First-principles data

| Formula | Symmetry | Case | Theory | Remark | Result |
|---|---|---|---|---|---|
| Y₂CF₂(112̄0) | P3̄m1 | film thickness 10.9 Å | HSE06 hybrid DFT | - | computed smallest direct gap 1.888 eV |
| HfNbTi2O8 | Cmmm | (100) surface, 9.9 Å film | HISS | - | work function 4.9 eV |
| HfCoSi(100) | I4/mmm | film thickness 9.2 Å | mBEEF | - | work function 4.2 eV |
| Zr₅GaCd₂ | I4/mcm | - | r2SCAN meta-GGA | - | volume 21 Å³/atom |
| CaAg₂Sn₂ | Fmmm | - | PBEsol+D3(BJ) | - | density of states within about 0.4 eV of the Fermi level 0.385 states/eV per atom |
| hexagonal perovskite NaBa₃Ru₂O₉ | - | - | HSE06 hybrid DFT | not the ground state | computed widest gap near the Fermi level 1.464 eV; computed gap between filled and empty levels 0.000 eV; largest spin moment on one atom 1.417 μB |
| CdI2-type HfTe₂ | - | zirconium replacing hafnium (Zr_Hf), substitution level 1/9 | r2SCAN+D3(BJ) | - | lattice constant a 3.974 Å; lattice constant c 6.760 Å; mean distance from the doped site to its 6 nearest neighbours 2.902 Å; change in volume per atom -0.010 % |
| Ca2MgS3 | Immm | (100) surface, 11.6 Å film | GGA-PBEsol | - | surface energy 1.0 J/m2 |
| HfPTe(010) | Immm | film thickness 11.1 Å | r2SCAN meta-GGA | - | work function 5.0 eV |
| TaRu2Fe | Fm-3m | neutral Ru-on-Ta antisite, 32-atom cell | GGA-PBEsol | doubtful | density of states within about 0.4 eV of the Fermi level 0.792 states/eV per atom; spin polarisation near the Fermi level -13.18 %; net spin moment of the cell 34.12 μB; largest spin moment on one atom 3.149 μB |
| ZnV₂O₄ | R3m | neutral oxygen vacancy (Vac_O) (site 2 of 4), periodic cell with 28 atoms | HSE03 | doubtful | computed widest gap near the Fermi level 1.257 eV |
| AuAgSn2 | P21/m | - | HSE06 hybrid DFT | - | density of states within about 0.2 eV of the Fermi level 0.355 states/eV per atom |
| AgCu₂Al₄(100) | I4mm | film thickness 5.5 Å | HSE06 hybrid DFT | doubtful: the cells may differ in a second way, such as a distortion that only some of them made, so their differences needn't come from the stated change | density of states within about 0.2 eV of the Fermi level 0.261 states/eV per atom |
| RuInO4 | P2/c | - | HSE06 hybrid DFT | not the ground state | net magnetic moment 0.5 μB/atom |
| Mg₄IrPdIn₂(112̄0) | P6̄m2 | film thickness 9.2 Å | DFT-LDA | doubtful | density of states within about 0.2 eV of the Fermi level 0.522 states/eV per atom |
| MgNi₄P₂(101̄1) | R3̄m | film thickness 9.7 Å | SevenNet-0 (machine-learned potential) | - | surface energy 1.3 J/m2 |
| CsCrSe₂ | R3m | - | r2SCAN meta-GGA | - | shear modulus (Hill average) 28.36 GPa; Young's modulus (Hill average) 70.72 GPa; elastic constant C11 84.82 GPa; elastic constant C12 27.25 GPa; elastic constant C13 24.36 GPa; elastic constant C33 98.22 GPa |
| InAl₄Sb₅ | I4̄m2 | neutral antisite aluminum on the antimony sublattice (Al_Sb) (site 3 of 3), periodic cell with 30 atoms | HSE06 hybrid DFT | doubtful: the moment doesn't fit the electron count, so bands are partly filled on this k-mesh | computed widest gap near the Fermi level 1.184 eV; computed gap between filled and empty levels 0.000 eV; net spin moment of the cell 0.750 μB; largest spin moment on one atom 0.062 μB |
| KOsF6 | R-3 | (11-20) surface, 7.5 Å film | r2SCAN meta-GGA | - | surface energy 0.1 J/m2 |
| K₂Na₂CuPdS₄ | Cm | - | GGA-PBEsol | - | formation energy -0.8 eV/atom |
| RbMo₃Se₃(101̄0) | P6₃/m | film thickness 8.0 Å | DFT-LDA | doubtful: it includes the strain energy of another functional's geometry | surface energy 0.2 J/m2 |
| AgRh3NiPt4 | Fmm2 | - | GGA-PBEsol | - | net magnetic moment 0.3 μB/atom |
| TiMo₇ | P2/m | neutral molybdenum vacancy (V_Mo) (site 2 of 4), in the molybdenum-rich limit, using a cell of 32 atoms | PET-OMAD-S (machine-learned potential) | - | formation energy 3.2 eV |
| Ti3Cu2Ga | P4/mmm | - | GGA-PBEsol | - | density of states within about 0.2 eV of the Fermi level 0.995 states/eV per atom |